First-principles data

A neutral Zr vacancy (site 2 of 2) in Zr4AuSnC2 (P-6m2) (32-atom cell) was studied in SOGGA, where its DOS near EF (about ±0.4 eV) equals 0.493 states/eV per atom.

O substituting for N (next to 3 Ta and 3 Ti) in Ti3TaAl2N2 (P3m1) (1 in 8) was studied in HSE06 hybrid DFT, where its DOS near EF (about ±0.4 eV) equals 0.350 states/eV per atom.

A neutral Ni vacancy in NbNi2Sn (Fm-3m) (32-atom cell) was studied in r2SCAN meta-GGA, where its DOS near EF (about ±0.4 eV) equals 0.603 states/eV per atom.

A neutral Hf-on-Al antisite defect (site 2 of 2) in Al3Au2IrZrHf2 (Amm2) (36-atom supercell) was studied in r2SCAN meta-GGA, where its DOS near EF (about ±0.4 eV) equals 0.450 states/eV per atom.

A neutral Mg vacancy (site 1 of 3) in Y3Mg5 (Cmmm) (32-atom supercell) was studied in r2SCAN meta-GGA, where its DOS near EF (about ±0.4 eV) equals 0.829 states/eV per atom.

Within r2SCAN meta-GGA, a neutral La vacancy in Al2ScLa (Fm-3m) (32-atom supercell) is found to have a DOS near EF (about ±0.4 eV) of 0.602 states/eV per atom.

Within r2SCAN meta-GGA, RuFeMn8Ti10 (I4/mmm) (remark: doubtful) is found to have a DOS near EF (about ±0.4 eV) of 0.813 states/eV per atom, a spin polarisation near the Fermi level of -63.19 %, a highest spin magnetic moment among all atomic sites of 2.150 Bohr magnetons and a mixing energy relative to Ti5Mn4Fe and Ti5Mn4Ru in the P4/mmm structure of 2.658 meV per atom.

Substitutional Pb on the Bi site in Sc4C2Bi (R-3m) (1 out of 4) was studied in HSE06 hybrid DFT, where its DOS near EF (about ±0.4 eV) equals 0.428 states/eV per atom.

Within SOGGA, TiWO4 (P21212) (remark: doubtful: the average over energy may be far from the value at the Fermi level itself, and can even change the other way) is found to have a DOS near EF (about ±0.4 eV) of 0.577 states/eV per atom.

Au6CdMg9 (P-31m) (distant dopant pair) was studied in BLYP, where its DOS near EF (about ±0.4 eV) equals 0.323 states/eV per atom.

Within HSE06 hybrid DFT, a neutral In vacancy (5-fold site) in In7Pd2Ca (I4/mmm) (30-atom supercell) is found to have a DOS near EF (about ±0.4 eV) of 0.351 states/eV per atom.

Substitutional Cd on the In site in InCr2Se4 (I41/amd) (1 out of 4) was studied in SCAN+rVV10, where its DOS near EF (about ±0.4 eV) equals 0.293 states/eV per atom, its spin polarisation near the Fermi level equals 50.36 %, its net magnetic moment of the simulation cell (spin only) equals 25.83 Bohr magnetons and its highest spin magnetic moment among all atomic sites equals 3.278 Bohr magnetons.